## gaseous MnMe(CO)3, name: tricarbonyl(methyl)manganese
binary-encounter-Bethe (BEB) theory on G0W0 levels//ωB97X-D3(BJ) results
remark: not checked against measurements; a ground state's spin is unsure
total electron ionization cross section at 70 eV: 16.2 Å²
total electron ionization cross section at 100 eV: 16.5 Å²
total electron ionization cross section at 200 eV: 14.1 Å²
total electron ionization cross section at 500 eV: 8.87 Å²
total electron ionization cross section at 1000 eV: 5.54 Å²

## Ge (#227), Mn_Ge at a Lomer edge dislocation, Burgers vector 1/2⟨110⟩, line along ⟨110⟩, glide plane (001), core structure: 5/7 ring, one defect per 16.1 Å of line
DFT (r2SCAN) results
remark: this method missed its lab check in Si; the clean dislocation would itself be charged; the crystal between the cell's cores is strongly sheared
binding energy to the dislocation, positive if they attract, Fermi level 12% of the way up the gap, charge -2 at the core and 0 in the bulk: 1.08 eV

## alpha-quartz GeO2, O vacancy (V_O), spin state with total moment 0 μB for defect charge +2 and 1 μB for defect charge +1
HISS results
remark: one charge is never the lowest (negative U); an unsure charge correction; such values missed their lab check
optical ionization energy (vertical) for electron detrapping from charge +1: 5.38 eV
vertical optical emission energy, defect to valence band, charge +1 before capture: 1.53 eV

## isolated Ta(ads) on biaxially strained Al(111) (ε = −3%, compressive)
r²SCAN+rVV10 results
remark: this method missed its lab check on metal adatoms; one such structure, met by chance
adsorption energy from the free atom, once it has entered or rearranged the surface: -7.604 eV

## amorphous LaAlO3, one He atom
PBE0-D3(BJ) on r²SCAN+rVV10 geometries results
remark: not checked against measurements; a learned potential made the glass; in some cells the top is approximate, as no saddle converged
overall permeation barrier along the optimal minimum-energy path (MEP) through the glass, referenced to the isolated gas species (5-cell median): 1.18 eV

## dissociation of adsorbed SiClF3 into adsorbed SiF3 and Cl on F-covered, Si-terminated tetragonal WSi2(112) (9.6 F nm⁻²), supercell area of 1.24 nm²
harmonic transition-state theory on rev-vdW-DF2 results
remark: this method missed its lab check on clean surfaces' barriers; the surface itself rearranges; the layer rearranges into a higher form than its reference, and a lower one may exist; an adsorbed state may be short-lived; the barrier may be too high, as the path starts above the reactants' lowest state; may include a further rebuilding of the surface
log10 of the reverse rate constant in s⁻¹ at 300 °C, per site at unit coverages: -4.2

## tetragonal perovskite BaTiO3, Mn interstitial defect (Mn_i)
hybrid DFT (HSE06) results
remark: the perfect host is probably unstable at 0 K; a lower state may be missing; this method missed its lab check on levels
E_ZPL (hole capture, initial charge +2): 2.78 eV
lattice relaxation energy for hole capture by the +2 charge state: 0.54 eV
average phonon energy ⟨ħω⟩ for hole trapping at a defect of charge +2: 74 meV
Huang–Rhys factor S (lower bound, hole capture, q = +2): 7.3
ΔE_b (classical, nonradiative hole capture, q = +2): 2.33 eV
PL peak position for radiative hole capture by the +2 charge state: 2.24 eV

## As on Ga's site with added H near the interface of Al2O3 on As-terminated In0.5Ga0.5As(001), d = 5.5 Å into In0.5Ga0.5As, interface 1: upper As-term. In0.5Ga0.5As(001)/Al2O3
hybrid DFT (HSE06) results
remark: one site in one model; one charge is only metastable; the passivant doesn't stay bonded at the defect; this method missed its lab check
ε(+1/0) − E_VBM, In0.5Ga0.5As: 0.66 eV
ε(+1/-1) − E_VBM, In0.5Ga0.5As: 0.62 eV

## migration of the H atom deeper into ZrSi2 at its Si-terminated (021) surface, with c < a < b, 9.8 hydrogen atoms per square nanometre adsorbed (6 per cell), the most weakly bound one diffusing in from its most stable surface site to its most stable site up to 2.58 Å deep, the others staying on the surface
RPBE on rescaled rev-vdW-DF2 geometries results
remark: not checked against measurements
overall electronic energy barrier (w/o ZPVE): 1.18 eV

## bare Co(0001), C atom (in CO; bonded to O, and to Co of the surface) of the adsorbed product of the step CCTBA → CO* + C11H10Co2O5* (CCTBA dissociates at its Co-C bond), coverage 1.19 per nm²
RPBE ΔSCF on r²SCAN+rVV10 geometries results
remark: not checked against measurements; the product may have lower forms
core-level C 1s binding-energy shift (relative to C bonded to O and Co in gaseous CCTBA, a mean over 6 such atoms, after adding the adsorbate-free surface's work function): -2.56 eV

## amorphous InGaZnO4 with a surface OH density of 6.9 nm⁻², band of the torsion of OH bonded to Ga (one mode per cell) at the reacting site before the step O-H* + O-AlMe2* → (O)2AlMe* + CH4 (earlier: AlMe3 monomer binds at O-H and loses Me as CH4), 1.2 nm² surface cell
r²SCAN+rVV10 results
remark: not checked against measurements; one small patch, and a learned potential made the glass; noisy force constants
integrated IR absorption intensity per cell, polarised along the surface normal: 18 km/mol

## amorphous 1:3:6 indium-gallium-zinc oxide, Zn atom (bonded to 4 O; 3.31 Å from the defect) at interstitial H (charge -1; as H on metal; nearest metals Zn at 1.6 Å, Zn at 1.9 Å, Zn at 2.7 Å, Ga at 2.9 Å and Zn at 3.3 Å)
HSE06 on r²SCAN geometries results
remark: such values missed their lab check; a learned potential made the glass; usually not the lowest form at this charge; includes a lasting rearrangement of the glass
⁶⁷Zn quadrupole coupling C_Q (eQV_zz/h): 42.1 MHz

## near-interface O vacancy in Al2O3/4H-SiC(0001), 0.8 Å into the a-Al2O3 from interface 1, (0001) Si face of 4H-SiC in contact with Al2O3
TASK results
remark: one site in one model; a metastable level in HSE06; includes a wider rearrangement of the stack; the same calculation in HSE06 missed its lab check
E_t − E_v (+1/0), 4H-SiC: 0.73 eV
E_t − E_v (-1/-2), 4H-SiC: 2.22 eV

## monoclinic ZrO2 (#14), Zr-site Tc (Tc_Zr), charge -3, spin 1, about C1 symmetry, nucleus: Zr with 7 O at 2.13 to 2.30 Å and 1 Tc at 2.71 Å, 2.71 Å from the atom with the most spin
DD-PBE0 on HSE06 geometries results
remark: this charge is never the stable one; the ground state is unsure
site spin magnetisation (Voronoi-cell integration): -0.084 electrons

## reaction Ni(dmap)2* → Ni(CH3N(CH3)CH2C(CH3)O)(dmap)* + H* on Ni/Si-terminated NiSi(010) (axes b < a < c), dmap: 1-dimethylamino-2-propoxide
rev-vdW-DF2 results
remark: this method puts whole depositions too far uphill
energy change of the surface reaction, each species adsorbed on its own: -0.24 eV

## the aqueous cleavage of the Sn-O bond of SnF3-OSn(OH)3 (a cluster model of SnO2) by HF2⁻, 3 further explicit waters, etchant at 1 mol/L, a path on which the metal first binds the new group
ωB97M-V/SMD//B3LYP-D4 results
remark: this method missed its lab check; includes the metal's uptake of water; the metal may hold too few waters; forms with a further bridge, which can be much lower, were left out
electronic energy of the product complex relative to the isolated reactants: -296.7 kJ mol⁻¹

## adsorbate-free Ru(0001), C atom (in C14H18Ru; bonded to 3 H and C; one of 2 alike) of reacted Ru(EtCp)2 (rearranged), adsorbed at an areal density of 0.99/nm²
r²SCAN+rVV10 results
remark: other products may be lower
d(C–H): 1.09 Å
r(C-C): 1.52 Å
vertical offset Δz from the highest non-H atom of the pre-adsorption surface: 5.0 Å

## Ni3Si (#221), Si-site Ge (Ge_Si)
optB86b-vdW on r²SCAN geometries results
remark: not checked against measurements
dissolution energy of Ge with elemental bulk Ge and Si as reference states: 0.66 eV

## gallium vacancy in the vicinity of the interface between a pseudomorphic Al0.25Ga0.75N layer and GaN(0001), 3.6 Å deep in GaN from interface 1, the Ga-polar (0001) face of GaN in contact with Al0.25Ga0.75N, 4-fold N coordinated
hybrid DFT (HSE06) results
remark: one site in one model; this method missed its lab check
optical (vertical) defect level for charge -2 → -3, referenced to the valence band edge of GaN: 2.91 eV
Franck-Condon relaxation energy in charge state -3 after the vertical transition from -2: 0.69 eV
optical (vertical) defect level for charge -3 → -2, referenced to the valence band edge of GaN: 1.69 eV
Franck-Condon relaxation energy in charge state -2 after the vertical transition from -3: 0.53 eV
offset ΔQ of the potential energy minima in the configuration coordinate diagram, -2/-3: 1.8 amu^½ Å

## gas-phase reaction MoCp2 + B(OH)(OSiH3)2 → MoH(OB(OSiH3)2)Cp2, second reactant: a molecular model of boron's hydroxyl; surface modeled: silica
PBE0-D3(BJ)//ωB97X-D3(BJ) results
remark: not checked against measurements
singlet TS enthalpy relative to isolated reactants (T = 298 K): 37.2 kJ mol⁻¹

## distorted form of the adsorbate-free c-TaN(100) surface, surface Ta atom (bonded to 5 N, and to Sn of the adsorbate; 0.6 Å below the adsorbate-free surface's top heavy atom) beside reacted SnCl4 (split into Cl2Sn (on Ta) and 2 × Cl (on Ta)), adsorbed at an areal density of 0.65/nm²
PBEsol ΔSCF on r²SCAN+rVV10 geometries results
remark: its lab check passed, but had no case like this; the thin slab distorts; the surface is metastable, as it has a lower form; the slab is probably too thin, so it may be 0.4 eV off; other products may be lower
Ta 4f7/2 binding energy shift relative to the substrate peak: -0.60 eV

## MoO2 adsorbed on Mo(321), supercell area of 1.11 nm²
RPBE//rev-vdW-DF2 results
remark: not checked against measurements; lies above a mixture of thinner and denser layers in rev-vdW-DF2
average E_ads at 6.3 adsorbates/nm², negative for exothermic adsorption: -5.40 eV

## N-terminated rock-salt TaN(111) / C11b MoSi2(110) junction, bottom-up sequence, lattice matching 7:3 (surface cells), largest strain 2.6%, in-plane rotation of close-packed rows 19° per successive crystal
LAK + Landauer transport results
remark: the same calculation in r2SCAN missed its lab check on sharp joins of pure metals; an idealized interface; a layer is distorted or partly rebuilt; sensitive to the cell, as the crystal has few channels
specific resistance (resistance × area): 30.1 fΩ m²

## cubic Sc2O3 (Ia-3), B on O's site
hybrid DFT (HSE06) results
remark: the host's gap may be too narrow
E(0/2+) - E_VBM: 4.27 eV
E_CBM - E(0/2+): 1.44 eV